Relaxed structures from a DFT study of these cases:
- a C dangling bond (backed by three C, a C on a Si site of the top layer) with added SH near the interface of SiO2 on the polar faces of 4H-SiC (model 4)
- a C dangling bond (backed by three C, a C on a Si site of the top layer) near the interface of SiO2 on the polar faces of 4H-SiC (model 4)

They can include metastable forms and reference structures, such as a clean host or a free molecule. Learned potentials proposed many of the starting structures, and made any amorphous part.

A periodic cell (C92H8O62SSi118, charge +2), relaxed in r2SCAN:
281
Lattice="11.0972 0 0 -0.4268 11.089 0 -0.2095 -0.4619 25.8273" pbc="T T T"
C 10.221 9.21 0.549
C 8.892 4.116 0.646
C 1.654 0.389 0.702
C 9.745 1.121 0.711
C 6.72 1.917 0.685
C 0.769 3.326 0.703
C 2.194 8.558 0.749
C 7.185 9.959 0.672
C 4.191 10.663 0.735
C 3.774 2.572 0.821
C 5.928 4.709 0.798
C 2.954 5.53 0.77
C -0.039 6.274 0.752
C 8.051 7.031 0.786
C 5.076 7.732 0.82
Si 6.319 0.158 1.251
Si 0.357 1.607 1.333
Si 8.456 2.372 1.293
Si 2.48 3.815 1.346
Si 10.598 4.566 1.334
Si 1.681 6.787 1.293
Si 9.774 7.522 1.301
Si 0.805 9.75 1.302
Si 8.928 10.461 1.252
Si 3.352 0.841 1.367
Si 7.635 5.305 1.366
Si 4.646 6.008 1.357
Si 6.773 8.239 1.377
Si 5.447 3.053 1.509
Si 3.848 8.976 1.509
C 6.357 0.126 3.191
C 0.369 1.595 3.227
C 8.477 2.346 3.209
C 2.495 3.809 3.248
C 10.608 4.554 3.231
C 1.667 6.788 3.21
C 9.77 7.521 3.211
C 0.801 9.722 3.207
C 8.918 10.459 3.177
C 3.361 0.843 3.259
C 5.482 3.057 3.344
C 7.629 5.292 3.257
C 4.661 6.014 3.258
C 6.781 8.255 3.261
C 3.816 8.984 3.342
Si 9.758 1.099 3.837
Si -0.046 6.285 3.842
Si 10.191 9.232 3.844
Si 7.211 9.981 3.845
Si 1.65 0.358 3.86
Si 6.789 1.829 3.881
Si 3.766 2.569 3.906
Si 0.79 3.319 3.863
Si 8.912 4.056 3.868
Si 5.932 4.792 3.907
Si 2.939 5.536 3.858
Si 8.069 7.019 3.869
Si 5.094 7.737 3.911
Si 2.083 8.492 3.879
Si 4.237 10.722 3.891
C 1.647 0.363 5.749
C 9.753 1.102 5.738
C 0.787 3.319 5.749
C 2.931 5.541 5.745
C -0.057 6.282 5.737
C 10.184 9.241 5.737
C 7.202 9.984 5.745
C 6.781 1.836 5.77
C 3.776 2.575 5.779
C 8.906 4.055 5.757
C 5.927 4.798 5.781
C 8.057 7.019 5.757
C 5.076 7.752 5.783
C 2.073 8.5 5.76
C 4.226 10.723 5.772
Si 8.058 0.607 6.403
Si 5.073 1.349 6.412
Si 2.068 2.091 6.391
Si 10.184 2.82 6.394
Si 7.208 3.56 6.408
Si 4.212 4.304 6.389
Si 1.222 5.043 6.372
Si 9.337 5.78 6.383
Si 6.352 6.52 6.407
Si 3.361 7.262 6.39
Si 0.365 8.005 6.382
Si 8.479 8.747 6.382
Si 5.503 9.484 6.405
Si 2.51 10.225 6.389
Si 10.609 10.963 6.379
C -0.065 -0.116 8.272
C 8.048 0.61 8.301
C 5.069 1.347 8.306
C 2.067 2.103 8.277
C 10.179 2.822 8.298
C 7.204 3.563 8.305
C 4.212 4.301 8.268
C 1.218 5.045 8.258
C 9.325 5.781 8.274
C 6.333 6.522 8.29
C 3.355 7.263 8.277
C 0.359 8.009 8.275
C 8.468 8.749 8.277
C 5.495 9.486 8.305
C 2.507 10.229 8.28
Si 1.646 0.382 8.89
Si 9.745 1.097 8.939
Si 6.771 1.844 8.945
Si 3.778 2.584 8.898
Si 0.786 3.336 8.917
Si 8.911 4.062 8.936
Si 5.91 4.795 8.912
Si 2.928 5.529 8.884
Si -0.063 6.273 8.887
Si 8.037 7.018 8.894
Si 5.056 7.763 8.922
Si 2.075 8.5 8.894
Si 10.173 9.254 8.894
Si 7.2 9.982 8.942
Si 4.208 10.712 8.941
C 1.651 0.39 10.759
C 9.736 1.092 10.843
C 6.771 1.844 10.843
C 3.782 2.574 10.772
C 0.783 3.341 10.814
C 8.915 4.065 10.838
C 5.903 4.786 10.794
C 2.932 5.511 10.751
C -0.057 6.269 10.759
C 8.03 7.015 10.762
C 5.052 7.762 10.814
C 2.074 8.491 10.769
C 10.176 9.257 10.771
C 7.199 9.984 10.844
C 4.207 10.702 10.849
Si 9.752 7.515 11.334
Si 3.351 0.877 11.428
Si 0.351 1.609 11.412
Si 5.459 3.065 11.447
Si 2.513 3.79 11.425
Si 7.604 5.291 11.421
Si 4.616 6.03 11.405
Si 1.658 6.749 11.364
Si 6.766 8.258 11.442
Si 0.799 9.753 11.36
Si 6.341 0.126 11.499
Si 8.472 2.35 11.498
Si 10.616 4.587 11.501
Si 3.75 8.972 11.484
Si 8.902 10.447 11.524
C 9.748 7.509 13.148
C 1.695 6.69 13.204
C 0.839 9.794 13.199
C 3.385 1.009 13.348
C 0.33 1.611 13.265
C 2.616 3.666 13.335
C 7.567 5.278 13.299
C 4.596 6.03 13.273
C 6.776 8.25 13.33
C 6.338 0.129 13.404
C 8.455 2.364 13.414
C 5.313 3.014 13.364
C 3.728 8.963 13.441
C 10.641 4.611 13.497
C 8.909 10.413 13.542
C 3.777 2.531 13.793
Si 8.099 7.017 13.835
Si 1.631 0.406 13.864
Si 5.822 4.789 13.908
Si 2.934 5.464 13.91
Si 5.088 7.708 13.943
Si 1.9 8.419 13.94
Si 9.758 1.104 14.004
Si 0.835 3.28 13.975
Si 8.862 4.116 14.04
Si 0.001 6.476 13.952
Si 10.347 9.097 13.953
Si 4.184 10.724 13.985
Si 6.738 1.865 14.054
Si 7.132 9.941 14.093
C 0.38 8.012 15.162
O 8.439 6.989 15.439
O 1.426 0.435 15.512
O 5.683 4.932 15.532
O 2.819 5.471 15.537
O 9.996 1.198 15.638
S 3.909 2.524 15.599
O 0.806 3.017 15.612
O 5.376 7.522 15.552
O 4.209 10.557 15.615
O 6.984 1.975 15.671
O 8.616 4.367 15.657
O 6.765 9.9 15.718
H 3.047 1.528 15.867
Si 0.395 1.536 16.193
H 0.383 8.069 16.244
Si 8.471 5.762 16.512
Si 5.628 6.235 16.528
Si 5.432 10.221 16.64
Si 2.914 5.53 17.16
Si 6.758 1.886 17.28
O 7.06 6.048 17.313
O 9.806 5.763 17.401
O 6.12 0.438 17.541
O 1.457 6.135 17.549
O 4.323 6.306 17.485
O 5.709 3.023 17.738
O 0.544 1.459 17.767
O 4.917 9.191 17.793
O 3.231 4.169 17.986
O 8.081 1.916 18.228
Si -0.012 6.234 18.256
O -0.349 7.787 18.592
Si 4.523 3.503 18.735
O 10.513 10.406 19.179
Si 0.252 0.899 19.257
Si 4.595 9.629 19.338
O 3.922 -0.28 19.445
O 3.834 2.263 19.452
O 0.066 5.251 19.558
Si -0.003 8.971 19.642
Si 8.528 1.966 19.803
O 5.346 4.398 19.816
O 1.599 9.013 19.774
O 10.152 1.817 19.855
O 5.96 10.072 20.021
O 1.621 0.986 20.109
Si 3.238 0.978 20.179
O 2.276 6.478 20.241
O 4.056 8.377 20.221
O 7.907 3.382 20.351
Si 2.55 8.03 20.639
O 8.012 0.77 20.784
Si 1.111 5.458 20.759
Si 6.455 3.893 20.901
O 8.243 9.255 20.932
O -0.506 8.504 21.113
Si 7.087 10.359 21.1
O 1.843 4.158 21.401
O 5.839 2.577 21.609
O 8.597 6.743 21.738
O 3.668 1.081 21.75
Si 9.16 8.259 21.797
O 6.587 5.106 21.954
O 0.414 6.173 22.037
O 2.161 8.217 22.221
Si 4.59 2.154 22.518
O 6.57 10.076 22.617
Si 7.527 6.108 22.779
Si 2.473 4.374 22.898
O 3.812 3.506 22.961
Si 1.405 7.02 23.03
O 2.633 5.953 23.314
O 6.664 7.375 23.405
O 9.186 8.568 23.409
Si 6.267 8.942 23.732
O 5.21 1.531 23.895
O 8.286 5.197 23.932
O 7.664 2.56 24.048
O 4.66 9.019 23.96
O 2.984 -0.346 24.137
O 1.012 1.432 24.103
O 10.134 3.246 24.093
O 1.494 3.929 24.085
O -0.009 10.058 24.072
O 0.343 7.464 24.18
Si 10.384 8.676 24.499
Si 8.672 3.734 24.576
Si 1.485 0.002 24.664
Si 0.491 2.847 24.676
Si 6.281 2.276 24.849
Si 3.481 9.625 24.862
O 7.049 9.482 25.06
O 5.751 3.84 25.218
O 2.459 8.331 25.202
H 9.539 0.669 25.438
H 2.779 5.08 25.506
H -0.252 5.797 25.484
H 7.804 6.567 25.523
H 3.632 2.122 25.554
H 4.808 7.277 25.554

A periodic cell (C92H8O62SSi118, charge +2), relaxed in r2SCAN:
281
Lattice="11.0972 0 0 -0.4268 11.089 0 -0.2095 -0.4619 25.8273" pbc="T T T"
C 8.883 4.118 0.639
C 10.209 9.216 0.555
C 1.641 0.392 0.702
C 9.735 1.122 0.712
C 6.711 1.916 0.683
C 0.759 3.328 0.705
C 7.171 9.966 0.675
C 4.176 10.665 0.734
C 3.767 2.574 0.822
C 5.92 4.715 0.803
C 2.945 5.533 0.772
C -0.047 6.278 0.755
C 8.044 7.032 0.784
C 5.068 7.736 0.816
C 2.177 8.56 0.757
Si 6.311 0.152 1.244
Si 8.916 10.459 1.246
Si 0.348 1.607 1.331
Si 8.449 2.371 1.286
Si 2.476 3.816 1.34
Si 10.591 4.567 1.329
Si 4.644 6.005 1.348
Si 1.677 6.787 1.29
Si 9.768 7.52 1.298
Si 0.8 9.747 1.299
Si 3.345 0.84 1.361
Si 7.627 5.303 1.36
Si 6.768 8.239 1.366
Si 5.444 3.055 1.504
Si 3.839 8.97 1.5
C 6.349 0.127 3.191
C 0.363 1.597 3.227
C 8.471 2.348 3.206
C 2.491 3.811 3.248
C 10.603 4.556 3.229
C 1.662 6.789 3.212
C 9.765 7.523 3.212
C 0.795 9.724 3.209
C 8.911 10.46 3.177
C 3.354 0.845 3.258
C 5.478 3.058 3.343
C 7.626 5.293 3.256
C 4.657 6.016 3.256
C 6.777 8.256 3.257
C 3.81 8.984 3.34
Si 1.642 0.36 3.848
Si 9.75 1.102 3.824
Si 0.783 3.323 3.849
Si 2.933 5.542 3.844
Si -0.053 6.29 3.83
Si 10.184 9.238 3.834
Si 7.203 9.985 3.832
Si 6.781 1.831 3.869
Si 3.76 2.571 3.891
Si 8.905 4.06 3.857
Si 5.928 4.797 3.893
Si 8.063 7.024 3.857
Si 5.087 7.742 3.896
Si 2.076 8.497 3.865
Si 4.229 10.725 3.877
C 1.647 0.361 5.748
C 9.753 1.1 5.736
C 0.787 3.318 5.748
C 2.932 5.541 5.745
C -0.057 6.282 5.735
C 10.185 9.24 5.737
C 7.203 9.982 5.742
C 6.783 1.835 5.769
C 3.778 2.575 5.778
C 8.908 4.054 5.757
C 5.93 4.797 5.778
C 8.058 7.017 5.756
C 5.077 7.752 5.779
C 2.073 8.5 5.758
C 4.224 10.72 5.77
Si 1.219 5.047 6.348
Si 8.058 0.605 6.387
Si 5.075 1.347 6.389
Si 2.067 2.088 6.367
Si 10.181 2.82 6.373
Si 7.208 3.561 6.393
Si 4.216 4.307 6.363
Si 9.335 5.781 6.369
Si 6.352 6.522 6.392
Si 3.361 7.268 6.367
Si 0.365 8.007 6.369
Si 8.479 8.747 6.368
Si 5.503 9.484 6.388
Si 2.509 10.226 6.375
Si 10.607 10.963 6.366
C -0.058 -0.12 8.272
C 8.056 0.606 8.297
C 5.08 1.339 8.304
C 2.074 2.096 8.272
C 10.18 2.816 8.299
C 7.211 3.561 8.304
C 4.221 4.301 8.262
C 1.224 5.044 8.252
C 9.333 5.777 8.274
C 6.34 6.52 8.288
C 3.363 7.27 8.273
C 0.366 8.005 8.275
C 8.476 8.744 8.274
C 5.501 9.483 8.299
C 2.511 10.226 8.28
Si 3.796 2.573 8.838
Si 2.94 5.54 8.82
Si 1.652 0.369 8.878
Si 9.754 1.086 8.927
Si 6.789 1.838 8.926
Si 0.786 3.327 8.855
Si 8.917 4.061 8.925
Si 5.926 4.793 8.894
Si -0.059 6.272 8.873
Si 8.047 7.014 8.88
Si 5.069 7.761 8.907
Si 2.078 8.499 8.884
Si 10.181 9.246 8.882
Si 7.21 9.974 8.921
Si 4.216 10.7 8.923
C 2.946 5.531 10.744
C 1.659 0.387 10.763
C 9.749 1.087 10.844
C 6.783 1.839 10.835
C 3.796 2.57 10.775
C 0.786 3.334 10.831
C 8.929 4.059 10.844
C 5.915 4.783 10.794
C -0.048 6.265 10.758
C 8.04 7.009 10.759
C 5.059 7.759 10.813
C 2.083 8.489 10.775
C 10.188 9.251 10.77
C 7.208 9.976 10.831
C 4.215 10.7 10.841
Si 2.516 3.806 11.066
Si 9.762 7.511 11.325
Si 3.36 0.852 11.412
Si 0.362 1.584 11.418
Si 5.495 3.061 11.424
Si 7.622 5.287 11.411
Si 4.646 6.029 11.397
Si 1.652 6.757 11.361
Si 6.782 8.249 11.425
Si 0.808 9.746 11.36
Si 6.358 0.113 11.475
Si 8.489 2.338 11.49
Si 10.619 4.597 11.502
Si 3.764 8.968 11.479
Si 8.912 10.433 11.505
C 9.764 7.5 13.144
C 1.706 6.677 13.204
C 0.855 9.799 13.209
C 3.417 1.003 13.337
C 0.34 1.604 13.278
C 7.579 5.267 13.302
C 4.611 6.022 13.271
C 6.79 8.235 13.319
C 6.357 0.113 13.379
C 8.471 2.345 13.424
C 5.333 2.993 13.354
C 10.654 4.608 13.503
C 3.745 8.962 13.465
C 8.916 10.389 13.523
C 3.864 2.479 13.711
Si 8.114 7.014 13.828
Si 1.651 0.413 13.882
C 2.711 3.588 13.893
Si 5.842 4.79 13.891
Si 5.11 7.711 13.938
Si 1.909 8.425 13.949
Si 10.349 9.096 13.943
Si 9.756 1.062 14.004
Si 6.754 1.838 14.022
Si 8.864 4.101 14.039
Si 2.966 5.551 13.979
Si 0.005 6.48 13.955
Si 4.211 10.729 13.976
Si 0.746 3.248 14.059
Si 7.139 9.925 14.07
C 0.385 8.013 15.161
S 3.409 2.843 15.443
O 8.45 6.972 15.435
O 1.471 0.496 15.523
O 5.642 4.911 15.54
O 5.397 7.496 15.547
O 9.979 1.063 15.645
O 6.866 1.974 15.649
O 2.837 5.708 15.597
O 4.24 10.705 15.614
O 0.586 3.013 15.684
H 4.43 3.724 15.687
O 8.608 4.343 15.656
O 6.741 9.868 15.69
Si 0.348 1.478 16.229
H 0.385 8.069 16.243
Si 8.493 5.744 16.503
Si 5.642 6.241 16.551
Si 5.434 10.233 16.63
Si 2.914 5.67 17.229
Si 6.696 1.884 17.265
O 7.076 6.012 17.303
O 9.832 5.743 17.382
O 6.244 0.383 17.576
O 5.455 2.881 17.589
O 1.452 6.236 17.612
O 4.372 6.349 17.553
O 0.513 1.402 17.795
O 4.829 9.219 17.754
O 3.201 4.221 17.909
O 7.982 2.091 18.227
Si -0.039 6.254 18.293
O -0.439 7.786 18.628
Si 4.435 3.478 18.706
O 10.435 10.392 19.208
Si 0.194 0.873 19.291
Si 4.553 9.642 19.321
O 3.922 -0.225 19.456
O 3.664 2.329 19.477
O 0.05 5.245 19.569
O 5.383 4.343 19.697
Si -0.061 8.967 19.675
O 10.087 1.814 19.836
Si 8.469 2.002 19.803
O 1.547 9.011 19.757
O 5.953 9.99 19.986
O 1.556 0.943 20.154
Si 3.174 0.992 20.209
O 2.248 6.479 20.244
O 3.996 8.389 20.183
O 7.905 3.41 20.411
Si 2.503 8.039 20.636
O 7.915 0.775 20.712
Si 1.087 5.459 20.783
Si 6.424 3.908 20.888
O 8.251 9.292 20.945
Si 7.049 10.35 21.08
O 10.571 8.5 21.15
O 1.825 4.162 21.413
O 5.78 2.599 21.573
O 8.552 6.761 21.73
O 3.63 1.103 21.765
Si 9.13 8.27 21.825
O 6.513 5.152 21.905
O 0.391 6.18 22.049
O 2.128 8.229 22.213
Si 4.564 2.171 22.53
O 6.529 10.083 22.594
Si 7.475 6.118 22.766
Si 2.453 4.387 22.915
O 3.798 3.529 22.969
Si 1.383 7.036 23.046
O 2.614 5.969 23.311
O 6.623 7.389 23.39
O 9.155 8.567 23.43
Si 6.235 8.959 23.732
O 5.206 1.54 23.883
O 8.232 5.183 23.895
O 4.627 9.035 23.941
O 7.654 2.552 24.038
O 2.961 -0.339 24.134
O 0.991 1.439 24.1
O 10.122 3.266 24.085
O 1.476 3.937 24.094
O -0.034 10.067 24.07
O 0.316 7.475 24.183
Si 10.361 8.689 24.518
Si 8.652 3.736 24.57
Si 1.464 0.009 24.669
Si 0.471 2.852 24.683
Si 6.276 2.277 24.854
Si 3.457 9.63 24.866
O 7.025 9.492 25.048
O 5.744 3.837 25.214
O 2.446 8.331 25.195
H 9.531 0.669 25.439
H 2.772 5.082 25.509
H -0.261 5.799 25.487
H 7.798 6.569 25.52
H 3.624 2.123 25.555
H 4.799 7.28 25.551

A periodic cell (C92H8O62SSi118, charge +2), relaxed in HSE06:
281
Lattice="11.0972 0 0 -0.4268 11.089 0 -0.2095 -0.4619 25.8273" pbc="T T T"
C 10.208 9.213 0.567
C 1.637 0.394 0.728
C 9.731 1.124 0.731
C 6.704 1.92 0.699
C 0.755 3.331 0.723
C 8.878 4.125 0.658
C 7.17 9.962 0.688
C 3.763 2.576 0.844
C 5.915 4.716 0.815
C 2.938 5.537 0.792
C -0.049 6.283 0.778
C 8.04 7.033 0.808
C 5.064 7.739 0.843
C 2.179 8.566 0.772
C 4.174 10.668 0.761
Si 6.311 0.154 1.26
Si 8.444 2.376 1.3
Si 10.587 4.572 1.347
Si 1.675 6.794 1.313
Si 9.764 7.522 1.319
Si 0.797 9.747 1.317
Si 8.914 10.459 1.261
Si 3.342 0.843 1.384
Si 0.344 1.61 1.35
Si 2.471 3.819 1.36
Si 7.62 5.306 1.382
Si 4.639 6.007 1.368
Si 6.765 8.241 1.394
Si 5.439 3.059 1.524
Si 3.836 8.973 1.525
C 6.346 0.131 3.203
C 0.357 1.602 3.243
C 8.466 2.353 3.219
C 10.597 4.562 3.245
C 1.657 6.794 3.23
C 9.759 7.527 3.229
C 0.789 9.727 3.225
C 8.907 10.464 3.19
C 3.349 0.849 3.277
C 2.484 3.817 3.264
C 7.619 5.297 3.274
C 4.651 6.02 3.274
C 6.771 8.26 3.279
C 5.472 3.063 3.361
C 3.804 8.989 3.362
Si 9.743 1.107 3.834
Si -0.058 6.295 3.844
Si 10.178 9.242 3.846
Si 7.198 9.989 3.844
Si 1.635 0.365 3.859
Si 6.777 1.836 3.879
Si 3.753 2.578 3.904
Si 0.776 3.329 3.863
Si 8.899 4.065 3.87
Si 5.921 4.802 3.909
Si 2.926 5.546 3.86
Si 8.057 7.028 3.872
Si 5.081 7.744 3.912
Si 2.07 8.502 3.881
Si 4.226 10.73 3.888
C 9.745 1.108 5.744
C -0.064 6.287 5.746
C 10.176 9.246 5.748
C 1.638 0.369 5.759
C 6.776 1.842 5.777
C 3.769 2.583 5.788
C 0.779 3.326 5.756
C 8.9 4.06 5.766
C 5.921 4.804 5.79
C 2.924 5.548 5.756
C 8.05 7.024 5.768
C 5.069 7.757 5.793
C 2.065 8.505 5.77
C 7.196 9.989 5.753
C 4.219 10.727 5.78
Si 8.05 0.613 6.394
Si 5.068 1.357 6.391
Si 2.056 2.101 6.373
Si 10.175 2.829 6.385
Si 7.201 3.568 6.4
Si 4.206 4.316 6.374
Si 1.213 5.052 6.365
Si 9.329 5.787 6.377
Si 6.345 6.528 6.402
Si 3.352 7.27 6.383
Si 0.356 8.011 6.376
Si 8.47 8.753 6.376
Si 5.497 9.489 6.39
Si 2.501 10.23 6.371
Si 10.596 10.97 6.364
C 11.021 -0.114 8.273
C 8.046 0.615 8.301
C 5.067 1.353 8.301
C 2.062 2.109 8.274
C 10.177 2.826 8.3
C 7.201 3.568 8.306
C 4.212 4.316 8.267
C 1.215 5.05 8.26
C 9.322 5.787 8.276
C 6.331 6.529 8.293
C 3.352 7.269 8.279
C 0.356 8.014 8.279
C 8.465 8.754 8.28
C 5.498 9.488 8.308
C 2.502 10.233 8.279
Si 1.632 0.382 8.829
Si 3.78 2.6 8.835
Si 9.742 1.105 8.925
Si 6.778 1.848 8.925
Si 0.78 3.344 8.9
Si 8.911 4.069 8.92
Si 5.916 4.801 8.896
Si 2.923 5.536 8.867
Si -0.066 6.275 8.873
Si 8.037 7.021 8.881
Si 5.053 7.762 8.911
Si 2.072 8.497 8.879
Si 10.17 9.251 8.882
Si 7.206 9.986 8.93
Si 4.215 10.709 8.877
C 2.933 5.516 10.744
C 1.635 0.392 10.754
C 9.738 1.097 10.84
C 6.772 1.846 10.835
C 3.785 2.588 10.763
C 0.784 3.347 10.814
C 8.915 4.073 10.832
C 5.903 4.793 10.787
C -0.058 6.274 10.754
C 8.029 7.022 10.756
C 5.049 7.773 10.812
C 2.075 8.497 10.765
C 10.179 9.263 10.768
C 7.199 9.989 10.841
C 4.21 10.704 10.865
Si 3.35 0.868 11.066
Si 1.656 6.75 11.344
Si 9.753 7.517 11.317
Si 0.343 1.624 11.401
Si 5.485 3.072 11.418
Si 2.504 3.806 11.395
Si 7.609 5.299 11.404
Si 4.62 6.035 11.385
Si 6.771 8.257 11.426
Si 0.8 9.737 11.351
Si 6.363 0.131 11.49
Si 8.477 2.359 11.472
Si 10.614 4.595 11.485
Si 3.744 8.959 11.482
Si 8.909 10.45 11.509
C 9.754 7.516 13.134
C 1.697 6.699 13.188
C 0.858 9.811 13.19
C 0.332 1.614 13.26
C 5.308 3.033 13.34
C 2.644 3.674 13.318
C 7.571 5.284 13.288
C 4.6 6.039 13.257
C 6.783 8.25 13.317
C 6.353 0.122 13.398
C 8.447 2.375 13.388
C 3.727 8.97 13.444
C 10.652 4.615 13.498
C 8.927 10.418 13.533
C 3.81 2.67 13.7
Si 8.105 7.02 13.818
Si 1.562 0.397 13.93
C 3.409 1.119 13.88
Si 0.83 3.282 13.944
Si 5.826 4.806 13.887
Si 2.938 5.488 13.877
Si 0.001 6.489 13.93
Si 5.099 7.708 13.928
Si 1.898 8.423 13.927
Si 10.349 9.103 13.934
Si 9.734 1.12 13.975
Si 6.744 1.865 14.019
Si 8.859 4.126 14.018
Si 4.255 10.677 14.043
Si 7.162 9.926 14.076
C 0.384 8.021 15.138
S 3.75 2.048 15.418
O 8.449 6.977 15.421
O 5.642 4.899 15.509
O 2.804 5.396 15.499
O 5.378 7.5 15.536
O 1.27 0.345 15.552
O 9.92 1.281 15.613
O 6.923 1.94 15.64
O 0.87 2.952 15.597
O 8.612 4.358 15.636
H 2.502 2.541 15.725
O 6.837 9.842 15.706
O 4.303 10.464 15.657
Si 0.309 1.504 16.209
H 0.379 8.08 16.22
Si 8.467 5.752 16.491
Si 5.609 6.204 16.504
Si 5.533 10.129 16.671
Si 2.901 5.488 17.119
Si 6.77 1.835 17.259
O 7.045 6.02 17.274
O 9.794 5.75 17.389
O 4.295 6.276 17.449
O 6.263 0.346 17.547
O 1.443 6.061 17.524
O 5.595 2.872 17.624
O 0.469 1.475 17.775
O 3.25 4.076 17.833
O 4.974 9.137 17.829
O 8.063 1.981 18.224
Si -0.019 6.214 18.244
O -0.319 7.779 18.538
Si 4.503 3.432 18.673
O 10.497 10.385 19.145
Si 0.223 0.873 19.266
O 3.943 -0.285 19.431
O 3.764 2.262 19.443
Si 4.596 9.598 19.361
O 0.032 5.254 19.557
Si -0.017 8.951 19.618
O 5.378 4.339 19.695
Si 8.502 1.97 19.812
O 1.58 9.017 19.776
O 10.121 1.779 19.871
O 1.608 0.944 20.087
O 5.946 10.021 20.071
Si 3.226 0.954 20.179
O 2.223 6.475 20.232
O 4.018 8.353 20.216
O 7.905 3.387 20.361
Si 2.513 8.02 20.644
O 7.949 0.776 20.761
Si 1.063 5.462 20.774
Si 6.437 3.902 20.866
O 8.257 9.299 20.964
O 10.556 8.462 21.063
Si 7.069 10.361 21.136
O 1.787 4.158 21.404
O 5.804 2.601 21.574
O 3.668 1.078 21.738
O 8.552 6.759 21.73
Si 9.146 8.26 21.806
O 6.543 5.143 21.884
O 0.374 6.179 22.046
O 2.128 8.203 22.218
Si 4.578 2.167 22.51
O 6.559 10.084 22.647
Si 7.478 6.115 22.763
O 3.785 3.516 22.915
Si 2.436 4.363 22.896
Si 1.376 7.013 23.041
O 2.595 5.94 23.303
O 6.624 7.383 23.388
O 9.201 8.556 23.409
Si 6.24 8.945 23.758
O 5.204 1.567 23.884
O 8.222 5.186 23.905
O 4.635 9.04 23.976
O 0.952 1.418 24.13
O 7.652 2.56 24.069
O 10.12 3.284 24.109
O 1.494 3.894 24.093
O -0.011 10.046 24.092
O 2.964 -0.334 24.169
O 0.333 7.457 24.196
Si 10.378 8.672 24.525
Si 8.647 3.746 24.589
Si 1.463 0.003 24.697
Si 0.463 2.845 24.7
Si 6.267 2.289 24.871
Si 3.458 9.631 24.896
O 7.034 9.443 25.081
O 5.736 3.84 25.245
O 2.448 8.338 25.232
H 9.53 0.673 25.459
H 2.761 5.084 25.528
H -0.261 5.81 25.511
H 7.791 6.567 25.545
H 3.624 2.123 25.579
H 4.796 7.288 25.578
